DFT results

Cs$_{2}$HgZnF$_{6}$ (No. 225) was studied in r2SCAN, where its electron effective mass m$_{n}$* (density of states) equals 0.45 mₑ, its effective conduction band density of states (300 K) equals 7.7e+18 cm⁻³, its hole mass equals 1.1 mₑ, its effective hole mass for density of states calculations equals 7.2 mₑ, its valence band effective density of states N$_{v}$ at 300 K equals 4.9e+20 cm⁻³ and its energy separation between the two highest valence bands equals 0.00 eV.
Within r2SCAN, Ba$_{6}$AgSi$_{2}$ (No. 71) is found to have a plasma frequency ω$_{p}$ of 1.08 eV, an rms electron group velocity at E$_{F}$ of 2.56 ×10⁵ m/s, an interconnect figure of merit ρλ of 119 ×10⁻¹⁶ Ω m², a plasma frequency along the direction where it is lowest of 1.02 eV, an ω$_{p}$,max of 1.19 eV and a resistivity scaling figure of merit ρλ for the best axis of 94.1 ×10⁻¹⁶ Ω m².
SrNiO$_{3}$ (No. 221) was studied in r2SCAN+U, where its magnetic moment on the nickel atom equals 1.08 μB and its magnetic moment on the oxygen atom equals -0.36 μB.
Within r2SCAN, AgCr$_{2}$PaO$_{8}$ (No. 119) is found to have an electron effective mass m* of 1.90 mₑ.
Within r2SCAN+SOC, ZrSn(BO$_{3}$)$_{2}$ (No. 148) is found to have a magnitude of the valence-band spin splitting of 0.00 meV, a valence-band spin-splitting coefficient α of 0.00 eV Å, a spin-orbit-induced spin splitting in the conduction band of 0.00 meV and a conduction-band spin-splitting coefficient α of 0.00 eV Å.
La$_{2}$MnPt$_{3}$As$_{4}$ (No. 115) was studied in r2SCAN, where its d ln μ/d ln V of the magnetic moment μ equals 0.50 and its bulk modulus B equals 117 GPa.
TlCeW$_{2}$O$_{8}$ (No. 15) was studied in r2SCAN+U, where its V$_{zz}$(Tl) equals -2.63 ×10²¹ V/m², its Tl-site field-gradient asymmetry parameter equals 0.86, its V$_{zz}$(W) equals 29.7 ×10²¹ V/m² and its W-site field-gradient asymmetry parameter equals 0.82.
fcc Pd was studied in r2SCAN, where its volume-normalized absorption cross section of a small nanosphere in water (400–700 nm) equals 15 μm²/μm³ and its volume-normalized absorption cross section of a small nanosphere in water (700–1350 nm) equals 2.8 μm²/μm³.
Within r2SCAN shifted to the HSE06 gap, LaCoS$_{3}$ (No. 62) is found to have a calculated absorption onset energy minus bandgap of 0.38 eV, a direct absorption onset at α = 10 μm⁻¹ of 1.49 eV, an α$_{direct}$ at λ = 589 nm of 35 per μm and an ideal solar cell efficiency η (thickness L = 0.5 μm, direct absorption) of 20.9 %.
Within r2SCAN+rVV10, C$_{10}$H$_{12}$F$_{8}$ (No. 14) is found to have an average net Bader charge per C atom of 0.48 e, an average net Bader charge per H atom of 0.05 e and an average net Bader charge per F atom of -0.68 e.
PrScSi (No. 139) was studied in r2SCAN, where its interband part of Im ε(ω) at a photon energy of 3 eV equals 11 and its interband part of Im ε(ω) at a photon energy of 5 eV equals 9.3.
Within r2SCAN, NiPt$_{3}$ (No. 187) is found to have a nearest-neighbour bond length d(Ni–Pt) of 2.58 Å and a shortest Pt–Pt distance of 2.74 Å.